* Co1 Mo1 Nb6 in I4/mmm, no. 139: DFT-r2SCAN calculated band gap 0.00 eV
* Ge2 Ni1 Ru1 Y1 in I-4m2, no. 119: DFT-r2SCAN resistivity times mean free path along worst axis 19.5 ×10⁻¹⁶ Ω m²
* Br1 Cs1 I1 In1 in Pm, no. 6: r2SCAN+rVV10 shifted to the HSE06 gap calculated onset above band gap 0.41 eV, onset of direct absorption at 10 per μm 3.46 eV, direct absorption at 589 nm 0.00 per μm, efficiency of an ideal solar cell 0.5 μm thick by direct absorption 6.9 %
* Bi1 Mg1 Mn2 O6 in R3, no. 146: r2SCAN+U elastic constant (C15) -7.8 GPa
* C$_{17}$H$_{17}$ClIN$_3$O in Cc, no. 9: r2SCAN+rVV10 field gradient Vzz (O) 17.8 ×10²¹ V/m², field gradient's asymmetry (O) 0.78, quadrupole coupling size (O) 11.0 MHz, highest NQR line (O) 3.02 MHz, field gradient Vzz (I) 2.13 ×10²¹ V/m², field gradient's asymmetry (I) 0.56
* In1 La2 Ru2 in C2/c, no. 15: DFT-r2SCAN elastic constant (C44) 32.9 GPa, elastic constant (C55) 32.3 GPa, elastic constant (C66) 32.6 GPa, elastic constant (C15) -6.7 GPa, elastic constant (C25) 7.4 GPa, elastic constant (C35) 3.6 GPa
* C$_{10}$H$_{10}$Cl$_{10}$Cu$_3$N$_2$ in P-1, no. 2: r2SCAN+rVV10 distance to the next valence band of its spin 0.09 eV, distance to the valence top of the other spin 0.02 eV
* Pt1 Si1 Zr4 in P4/mcc, no. 124: DFT-r2SCAN electrons per atom (filled shells, Zr 4d) 3.1, band centre from the Fermi level (filled shells, Zr 4d) -1.56 eV, electrons per atom (filled shells, Pt 5d) 8.8, band centre from the Fermi level (filled shells, Pt 5d) -4.15 eV, electrons per atom (filled shells, Si 3p) 3.0, band centre from the Fermi level (filled shells, Si 3p) -2.89 eV
* Cr1 O6 V2 in P4$_2$/mnm, no. 136: r2SCAN+U elastic constant (C11) 264 GPa, elastic constant (C12) 194 GPa, elastic constant (C13) 149 GPa, elastic constant (C33) 494 GPa, elastic constant (C44) 114 GPa, elastic constant (C66) 237 GPa
* In2 Sc5 Si2 in Cmce, no. 64: DFT-r2SCAN resistivity times mean free path along worst axis 43.3 ×10⁻¹⁶ Ω m²
* Mn2ZnN in C2/m: DFT-r2SCAN magnetic moment 0.00 μB per atom
* Mg1 N1 Ni1 in P4/mmm, no. 123: DFT-r2SCAN nearest neighbours (Ni–N) 1.78 Å, nearest neighbours (Mg–N) 2.20 Å
* Ni1 P2 Ta1 in Pnma, no. 62: DFT-r2SCAN shear modulus 110 GPa, Young's modulus 277 GPa, Poisson ratio 0.26, density 9.18 g/cm³, hydrostatic bulk modulus 193 GPa, universal anisotropy index 0.23
* As1 Ca1 Sn1 in P4/nmm, no. 129: r2SCAN+rVV10 formation energy -0.88 eV per atom
* Ga1 Ni3 Sc2 in P6$_3$/mmc, no. 194: DFT-r2SCAN states at the Fermi level 0.63 per eV per atom
* B1 Fe2 Si2 Y1 in P4/mmm, no. 123: DFT-r2SCAN unscreened plasma energy of free electrons 3.56 eV, least unscreened plasma energy over polarisations 3.20 eV, lowest plasmon 18.12 eV, sunlight absorbed by an opaque piece 50 %, daylight through a 10 nm film 32 %, width of hyperbolic range 0.00 eV